We ran DFT (r2SCAN) on Sc5Ge3 in P63/mcm and found that its DOS within ~0.4 eV of EF is 0.577 states/eV per atom. When Ag substituting for Au in LaAu2Ge2 in I4/mmm (1 in 10) is calculated with OFR2, the DOS within ~0.4 eV of EF is 0.292 states/eV per atom. We ran optB88-vdW on substitutional P on the S site (site 3 of 4) in VMoW₂S₈ in Imm2 (substituted fraction x = 1/16) and found that its DOS within ~0.4 eV of EF is 0.438 states/eV per atom. We ran HSE12s on substitutional Ti on the vanadium site in MnMoV₂ in Fm3̄m (with 6.25% titanium) and found that its DOS within ~0.4 eV of EF is 0.617 states/eV per atom. Measurements on Ni3Mn (Pm-3m) find an ordered moment of 3.2 μB (for Mn, ordered alloy). When L12 Ni₃Mn is calculated with r2SCAN+rVV10, the DOS within ~0.4 eV of EF is 0.645 states/eV per atom, the electron spin polarization in an energy window around EF is -22.42 % and the largest local spin magnetic moment μ_spin is 3.598 μB. We ran DFT (PBEsol) on a neutral vacant Ca site (next to 8 Ca and 6 Sr) in Ca₄Sr₃ in I4/mmm (supercell of 35 atoms) and found that its DOS within ~0.4 eV of EF is 1.384 states/eV per atom. When Ru substituting for In (11-fold site) in Ni2In3 in P-3m1 (1 in 18) is calculated with DFT (r2SCAN), the DOS within ~0.4 eV of EF is 0.468 states/eV per atom. We ran DFT (r2SCAN) on Ga₄RuFe₃In₄ in Imm2 and found that its DOS within ~0.4 eV of EF is 0.489 states/eV per atom, its electron spin polarization in an energy window around EF is -33.95 % and its largest local spin magnetic moment μ_spin is 2.193 μB. We ran r2SCAN+SOC on CuPdCs₂Cl₆ in I4/mmm and found that its DOS within ~0.4 eV of EF is 0.262 states/eV per atom. We ran DFT-LDA on Au₄Mg₄Ba₅ in P1̄ and found that its DOS within ~0.4 eV of EF is 0.721 states/eV per atom. We ran r2SCAN+rVV10 on substitutional Cr on the Mn site in Mn₂W in Fd3̄m (substituted fraction x = 1/16) and found that its DOS within ~0.4 eV of EF is 1.189 states/eV per atom. We ran r2SCAN+SOC on neutral Sc on the Ba site (site 1 of 2) in TaSc₂Ba₃O₉ in P3̄m1 (supercell of 30 atoms) and found that its DOS within ~0.4 eV of EF is 0.428 states/eV per atom. We ran DFT (PBEsol) on Pd4Ga3Ge in R3 and found that its DOS within ~0.4 eV of EF is 0.218 states/eV per atom. When neutral Te on the Se site (site 4 of 6) in TiZrSe₃Te in Pm (supercell of 24 atoms) is calculated with HSE06+D3(BJ), the DOS within ~0.4 eV of EF is 0.178 states/eV per atom. When HgPdLa in P31m is calculated with hybrid DFT (HSE06), the DOS within ~0.4 eV of EF is 0.579 states/eV per atom. When Ir₃HfY₂ in P4/mmm is calculated with DFT (PBEsol) (remark: doubtful), the DOS within ~0.4 eV of EF is 0.461 states/eV per atom. We ran DFT-LDA on a neutral O interstitial in CaMo2O4 in Cmcm (42-atom cell) and found that its DOS within ~0.4 eV of EF is 0.289 states/eV per atom. We ran r2SCAN+rVV10 on neutral Ag on the Sb site in BiAg₄Sb in F4̄3m (supercell of 48 atoms) and found that its DOS within ~0.4 eV of EF is 0.381 states/eV per atom. We ran hybrid DFT (HSE06) on Al₃NiPt in P3m1 and found that its DOS within ~0.4 eV of EF is 0.188 states/eV per atom. We ran DFT (r2SCAN) on substitutional Hf on the Nb site in GaZn₃Nb₂ in R3̄m (substituted fraction x = 1/8) and found that its DOS within ~0.4 eV of EF is 0.431 states/eV per atom. When Pd₂TiZrSi₄ in Pm is calculated with DFT-LDA, the DOS within ~0.4 eV of EF is 0.469 states/eV per atom. When a neutral As-on-Ni antisite (4-fold site) in Y2IrNi3As4 in P-4m2 (30-atom cell) is calculated with hybrid DFT (HSE06), the DOS within ~0.4 eV of EF is 0.318 states/eV per atom. When Rh₁₁MoTi₄ in Ama2 (well-separated dopants) is calculated with MS0, the DOS within ~0.4 eV of EF is 0.761 states/eV per atom. We ran DFT (r2SCAN) on Al₄Mo in Cm and found that its DOS within ~0.4 eV of EF is 0.326 states/eV per atom.